[DFT-r2SCAN] amorphous oxide with a metal composition of In:Ga:Zn = 4:1:1, In atom (bonded to 6 O; 3.00 Å from the defect) at an O vacancy holding two H (charge 0; as two H on metals; the missing O was bonded to 3 In; nearest metals In at 2.1 Å, In at 2.2 Å, In at 2.2 Å, In at 3.0 Å and In at 3.4 Å) (remark: not checked against measurements; a learned potential made the glass; with the core hole its sign may differ): initial-state In 1s binding-energy shift (relative to its element's mean in the defect-free film) = 0.30 eV, initial-state In 1s binding-energy shift (relative to the same atom without the defect) = -0.01 eV
[PBE0-D3(BJ)//ωB97X-D3(BJ)] an intermediate of the gas-phase silylation Cu(dmap)2 + SiHCl3 → Cu(SiCl3)(dmap) + Hdmap, doublet, whose only reacting bonds are the old Cu-O and the new H-O; Hdmap: 1-dimethylamino-2-propanol, dmap: 1-dimethylamino-2-propoxide (remark: not checked against measurements): enthalpy at 298 K relative to the separated reactants = 4.9 kJ/mol
[r2SCAN-D4/SMD//B3LYP-D4] splitting of Si(CH3)F2–OSiH3 (a cluster mimicking low-k organosilica) at the Si–O bond by F⁻ in water, associative pathway, 3 additional explicit waters, etchant concentration 1 mol/L (remark: this method missed its lab check; the change with temperature is unreliable; rough, as its top isn't a saddle): log10 of the Eyring rate per bond in s⁻¹ (80 °C, 1 mol/L of etchant) = 1.5
[r2SCAN ΔSCF] monoclinic ZrO2 (P21/c), F on O's site next to Ti on Zr's site, charge +1, on the O site with 3 Zr at 2.05 to 2.16 Å, atom: Ti with 6 O at 1.88 to 2.29 Å and 1 F at 2.14 Å, part of the defect (remark: such values missed their lab check, which had only other elements): core-level Ti 2p binding-energy shift (relative to Ti on Zr's site at charge 0) = 0.34 eV, initial-state part of the Ti 2p shift (relative to Ti on Zr's site at charge 0) = 0.32 eV, final-state (screening) part of the Ti 2p shift (relative to Ti on Zr's site at charge 0) = 0.02 eV
[DFT-r2SCAN] amorphous oxide with a metal composition of In:Ga:Zn = 2:1:3, In atom (bonded to 4 O; 3.23 Å from the defect) at an O vacancy (charge 0; the missing O was bonded to 3 In and 1 Zn; nearest metals In at 1.7 Å, Zn at 1.9 Å, In at 2.5 Å, In at 2.6 Å and In at 3.2 Å) (remark: not checked against measurements; a learned potential made the glass; includes a lasting rearrangement of the glass; with the core hole its sign may differ): initial-state In 1s binding-energy shift (relative to its element's mean in the defect-free film) = 0.36 eV, initial-state In 1s binding-energy shift (relative to the same atom without the defect) = -0.17 eV
[harmonic transition-state theory on RPBE//rev-vdW-DF2] reaction IrO(MeCp)* → Ir(MeCp)* + O* on Ir(111) (remark: an adsorbate's ring lies on the surface, and has nearly left its metal): log10 of the forward rate constant in s⁻¹ (200 °C) = 13.0, log10 of the forward rate constant in s⁻¹ (300 °C) = 13.1, log10 of the forward rate constant in s⁻¹ (400 °C) = 13.1
[r2SCAN+rVV10//rev-vdW-DF2] HCO on Al/Co-terminated CoAl(110) in the presence of preadsorbed Al(CH3) (3.3 × 10¹⁴ cm⁻²), supercell area of 0.91 nm² (remark: the same calculation in rev-vdW-DF2 missed its lab check on clean surfaces; the slab's lower magnetic state isn't used): formation energy (against CH4(g), H2O(g) and H2(g)) = 0.83 eV, change in adsorption energy from the clean surface (positive if weaker) = -0.04 eV
[LAK on r2SCAN geometries] amorphous In-Ga-Zn oxide (In:Ga:Zn = 3:2:1), O atom (bonded to 2 In, 1 Ga and 1 Zn; 3.24 Å from the defect) at an O vacancy (charge 0; the missing O was bonded to 1 In, 1 Ga and 1 Zn; nearest metals Zn at 2.1 Å, In at 2.3 Å, Ga at 2.5 Å, Ga at 2.6 Å and Zn at 3.2 Å) (remark: such values missed their lab check; a learned potential made the glass): quadrupole coupling C_Q of ¹⁷O = 2.51 MHz
[PBEsol + Kubo-Greenwood] cubic Al1 Ni1 (No. 221), random substitution of aluminum by boron, Al-site fraction 6%, overall site fraction 2.8/100, no phonons, direction-averaged (remark: many defects may have changed form on relaxing): residual resistivity = 14.4 μΩ cm, residual resistivity per defect concentration = 5.1 μΩ cm per % of sites
[B3LYP-D4/C-PCM] second transition state of Ti-O bond breaking during aqueous etching of TiO2 with H3PO4 (modeled by the Ti(OH)3-OTi(OH)3 cluster), no further explicit waters, etchant at 1 mol/L, a path on which the metal first binds the new group; at this point: Ti-O forms: Ti-O distance (bond to the leaving group) = 1.845 Å, magnitude of the imaginary frequency = 69 cm-1, Ti-O distance (forming bond) = 2.859 Å, angle between the forming bond and the bond to the leaving group = 85 degrees
[DFT-HSE06] monoclinic HfO2, pair made of an oxygen vacancy and a niobium substitutional on hafnium, charge 0, spin 1/2, on the O site with 4 Hf at a mean 2.20 Å, about C1 symmetry, nucleus: O with 1 Nb at 2.04 Å and 2 Hf at 2.05 to 2.11 Å, 2.04 Å from the atom with the most spin: isotropic ¹⁷O hyperfine coupling a = 1.67 MHz, axial ¹⁷O hyperfine coupling b (A∥ = a + 2b) = -5.27 MHz, net spin on the atom (in its Voronoi cell) = 0.048 electrons, net p spin on the atom (in its PAW sphere) = 0.014 electrons
[r2SCAN with semicore states] Ga-Zn-O in the amorphous phase (Ga:Zn at. ratio 2:1), O atom (bonded to 2 Ga and 1 Zn at 1.84 to 2.05 Å), sample 3, generated by quenching, no defect introduced (remark: such values missed their lab check; a learned potential made the glass): quadrupole coupling C_Q of ¹⁷O = 6.40 MHz
[r2SCAN+rVV10] antipolar orthorhombic Pbca ZrO2 with an indium cation fraction of 6.25% and a compensating oxygen-vacancy concentration of 1.56% of O sites, film constrained in plane to the (111) net of the polar phase, biaxially strained by 0%, own lowest-energy orientation, alloy modeled by one Zr30In2O63 SQS (remark: not checked against measurements): shortest edge of the pseudocubic cell = 5.044 Å, middle edge of the pseudocubic cell = 5.112 Å, longest edge of the pseudocubic cell = 5.260 Å
[r2SCAN+rVV10] adsorbate-free W(110), Cl atom (in ClSi; bonded to Si) of reacted SiCl2 (split into ClSi (on W) and Cl (on W)), at a coverage of 0.88/nm² (remark: other products may be lower): bond length Cl-Si = 2.05 Å, height above the adsorbate-free surface's top heavy atom = 3.8 Å
[RPBE//rev-vdW-DF2] reaction Cu(dmap)2* → Cu(CH3N(CH3)CH2C(CH3)O)(dmap)* + H* on Al-terminated θ-CuAl2(001) precovered with 2.7 C2H5 per nm², 1.83 nm² cell, dmap: 1-dimethylamino-2-propoxide (remark: the surface itself rearranges; an adsorbed state may be short-lived; further bonds break past the saddle): activation barrier from the adsorbed reactant = 1.45 eV
[optB86b-vdW on r2SCAN geometries] orthorhombic Si2 Ti1 (No. 63), lithium impurity atoms dissolved, chemical potentials bounded by the elemental phases or spontaneous vacancy formation, competing compounds not considered (remark: not checked against measurements): equilibrium activation energy of diffusion as an interstitial, from its most stable site (Ti-rich) = 4.79 eV, equilibrium activation energy of diffusion as an interstitial, from its most stable site (Si-rich) = 3.94 eV
[HISS] Si vacancy with added 3 H near the interface of Si3N4 on Si(001), distance from interface 1 into the Si: 1.2 Å (remark: one site in one model; includes a wider rearrangement of the stack; the carrier is trapped on other atoms nearby; not checked against measurements): binding energy (positive if bound) relative to 3 free H atoms (charge -1 before and after) = 8.37 eV, binding energy (positive if bound) relative to 3 free H atoms (Fermi level at mid-gap of Si) = 8.78 eV, binding energy (positive if bound) relative to 3 free H atoms (Fermi level at the CBM of Si) = 8.32 eV
[RPBE on r2SCAN+rVV10 geometries] w-Al0.67Sc0.33N(0001) capacitor (Mo(110) electrodes, shorted, V = 0), 8 cation planes thick, ordered alloy with zigzag chains of the rarer cation, bcc Mo strained to fit the film, abrupt single-domain model, with Al in place of the metal of the electrode's first plane at its top interface, at the top electrode (remark: the same calculation in r2SCAN+rVV10 missed its lab check; an electrode reconstructed; includes any change in the interface's bonding): change in the electron barrier on polarization switching (pointing away from the electrode minus toward it) = -0.59 eV
[LAK on r2SCAN geometries] amorphous In2O3 (a-In2O3), O atom (bonded to 4 In at 2.11 to 2.18 Å), sample 5, generated by quenching, no defect introduced (remark: such values missed their lab check; a learned potential made the glass): quadrupole coupling C_Q of ¹⁷O = -1.06 MHz
[r2SCAN+rVV10] Bi cluster with 2 atoms on a free-standing MoS2 single layer containing V_S at one in 16 top S sites, putative global minimum, unreacted with the surface (remark: this method missed its lab check; each separated part has a vacancy of its own; the flat form isn't level): binding energy per atom against isolated adatoms (positive if bound) = -0.99 eV, energy to detach one atom as an isolated adatom = -1.98 eV
[r2SCAN + T-matrix and Boltzmann transport] Mg1 O1, interstitial aluminum, defects of charge +1 at 1 × 10²⁰ cm⁻³, no scattering by free electrons or holes (remark: this method missed its lab check on dopants that give free carriers; the defect's scattering is probably a little low): lattice thermal conductivity at 300 K (with only the defect's force-constant change, as if it had no mass) = 29.9 W/(m K)
[dielectric-dependent range-separated hybrid r2SCAN] interstitial Ti inside the layer of free-standing monolayer TiS3 (remark: the same atoms are lower as another defect; such values missed their lab check): transition level above valence band (+1/0) = 0.79 eV, transition level below conduction band (+1/0) = 0.71 eV, transition level relative to the vacuum level (+1/0) = -5.23 eV
[one-shot HSE06 on r2SCAN+rVV10 orbitals and geometries] freestanding Hf0.5Zr0.5O2 membrane with (110) faces and 4 cation layers, derived from the centrosymmetric Pbcn polymorph, indexed with a = 5.0 Å, b = 5.7 Å, c = 5.2 Å, alternating Hf/Zr layers, coverage of 2 H2O per 39 Å² surface cell on each side (remark: not checked against measurements; sensitive to the arrangement of H): change in ionisation energy from the bare film (from the bulk band edge, mean of both faces) = 0.49 eV
[ωB97M-V/C-PCM//B3LYP-D4] aqueous cleavage of the Si-H bond of Si-H at a corner of a ten-atom cage cut from silicon and capped with H, as on a (111) face (a cluster model of silicon) by HF with H3O⁺, 3 extra explicit H2O, [preassociated etchant] = 1 M, direct route, no adduct (remark: this method missed its lab check): Gibbs energy barrier at 25 °C (largest rise from the reactants or any minimum reached first) = 160.1 kJ/mol, log10 of the Eyring rate per bond in s⁻¹ (25 °C, 1 mol/L of preassociated etchant) = -15.3
[PBE0-D3(BJ)/SMD//B3LYP-D4] aqueous oxidation of the Ge-Ge bond of Ge(OGeH3)2(GeH3)-GeH3 (a cluster model of germanium under its native oxide) by peracetic acid, extra explicit H2O: 3, etchant: 1 mol/L, reaction type: multistep oxidation (remark: this method missed its lab check; the change with temperature is unreliable; ωB97M-V's barriers for Ge and SiGe are far above those from measured etch rates): log10 of the Eyring rate per bond in s⁻¹ (80 °C, 1 mol/L of etchant) = -1.6
[ωB97X-D3(BJ)] ligand-exchange pathway from Al(CH3)2Cl + SiF4 to Al(CH3)ClF + SiF3CH3 in the gas phase: Al-F distance (new bond in the first product) = 1.65 Å, Al-F Mayer bond order (new bond in the first product) = 1.11, Hirshfeld charge on the Al in the first product = 0.64 e, Si-C distance (new bond in the second product) = 1.83 Å, Si-C Mayer bond order (new bond in the second product) = 1.18, Hirshfeld charge on the Si in the second product = 0.59 e
[DFT-r2SCAN] amorphous oxide with a metal composition of In:Ga:Zn = 1:1:2, Zn atom (bonded to 4 O; 3.23 Å from the defect) at an O vacancy with one H 3.4 Å away (charge -1; as H on metal; the missing O was bonded to 1 Ga and 3 Zn; the metals nearest to the vacant site are Zn at 1.5 Å, Ga at 1.6 Å, Zn at 2.8 Å, Zn at 3.3 Å and Zn at 3.4 Å) (remark: such values missed their lab check; a learned potential made the glass; metals trap two of the electrons, and in HSE06 such forms are almost never as stable as charge +1; the sign means little, as η is near 1): quadrupole coupling C_Q of ⁶⁷Zn = 18.0 MHz, field-gradient asymmetry η = 0.91
[rev-vdW-DF2] adsorbate-free Ru(0001), band of the antisymmetric deformation of CH3 bonded to Si (mixed with the umbrella of CH3 bonded to N; the higher in wavenumber of 2 such; 3 modes per cell) at the reacting site after the step SiMe3* → SiMe2* + Me* (earlier: SiMe3(NMe2) dissociates at its bond to NMe2), 1.0 nm² surface cell (remark: not checked against measurements; the product may have lower forms): infrared intensity (per cell, field normal to the surface) = 0.5 km/mol
[HSE06//r2SCAN+rVV10] initially unpassivated GaAs(110) with hydrogen adsorbed to an areal density of 8.9 atoms/nm², removal of one surface atom as GaH3(g), 1.35 nm² supercell (remark: not checked against measurements; an upper bound): removal energy (at the easiest site found, with any ligands taken from the surface) = 4.75 eV
[DD-r2SCAN] cubic C (No. 227), pair made of an oxygen substitutional and a beryllium substitutional, net magnetization 0 μB (q = 0), 1 μB (q = -1) (remark: such values missed their lab check): vertical emission energy if radiative (electron capture at charge 0) = 1.93 eV, vertical photoionization energy (electron release from charge -1) = 4.06 eV, vertical emission energy if radiative (hole capture at charge -1) = 1.53 eV, vertical photoionization energy (hole release from charge 0) = 3.66 eV
[LAK on r2SCAN geometries] Ga-Zn-O in the amorphous phase (Ga:Zn at. ratio 5:1), O atom (bonded to 2 Ga and 1 Zn at 1.84 to 2.08 Å), sample 5, generated by quenching, no defect introduced (remark: such values missed their lab check; a learned potential made the glass): quadrupole coupling C_Q of ¹⁷O = 5.21 MHz
[r2SCAN+rVV10] Mn_3/O-TiN(111) (full O layer on the next N sites), unreacted with the surface (remark: this method missed its lab check; an idealized termination): energy of the heaped or upright form less the flat-lying form = 0.80 eV